MACE-MPA-0 (machine-learned potential) predicts that Co<sub>2</sub>Pt<sub>3</sub>Cu<sub>3</sub> (R3m) has a C44 of 44.53 GPa and a ν<sub>H</sub> of 0.343.

PET-OMat-S (machine-learned potential) gives SrB2C2 (I4/mcm) a C44 of 49.72 GPa, a ν<sub>H</sub> of 0.215, a longitudinal wave speed c<sub>L</sub> in a polycrystal of 8.048 km/s, a polycrystalline shear wave velocity of 4.851 km/s and a θ<sub>D</sub> from the mean sound velocity of 697.4 K.

SevenNet-l3i5 (machine-learned potential) gives HfTi<sub>2</sub>C<sub>2</sub> (R-3m) a C44 of 58.72 GPa and a ν<sub>H</sub> of 0.271.

r2SCAN meta-GGA predicts that SrCaAuAg (F-43m) has a C44 of 15.66 GPa, a ν<sub>H</sub> of 0.331, a longitudinal wave speed c<sub>L</sub> in a polycrystal of 3.050 km/s, a polycrystalline shear wave velocity of 1.534 km/s and a θ<sub>D</sub> from the mean sound velocity of 172.2 K.